Calculated properties

KHS (P21/m), -2.4% biaxial strain in the (001) plane; Hartree-Fock; theoretical energy band gap: 11.1 eV
SnPtS2Se2 (P3m1); DFT (LDA) (remark: doubtful: it relaxed to a cell whose proportions differ from the given one's by over 8%); theoretical energy band gap: 0.0 eV
CCo2 (Pnnm); DFT-r2SCAN; wavenumber of the lowest-lying optical phonon at the Brillouin zone centre (negative if imaginary): 136.2 cm-1
BBeGa (F-43m); AM05; bulk modulus: 146 GPa
AsO8SbScY (I-4m2); DFT-PBEsol; static dielectric constant κ: 20
Cl4Cs2Yb (I4/mmm), P = 3 GPa; DFT-HSE06 (remark: without LO-TO splitting); top zone-centre optical mode: 293 cm-1
CaGaRh2Si (I4mm), P = 10 GPa; DFT-HSE06; theoretical energy band gap: 0.0 eV
BaBi2Hf (R-3m); DFT-r2SCAN; density of states within about 0.2 eV of the Fermi energy: 0.183 states/eV per atom; average Fermi velocity: 5.521 10⁵ m/s
ordered Rb1.5Na1.5As (R-3m); SevenNet-l3i5 (machine-learned potential); ΔE_f: -0.3 eV/atom
KNO2 (Imm2); GAM; theoretical minimum direct energy gap: 2.701 eV
PbS4Zn3 (P-43m); DFT-HSE06; theoretical energy band gap: 1.6 eV
CoNbSi2 (P4/nmm); DFT-HSE06; theoretical energy band gap: 0.0 eV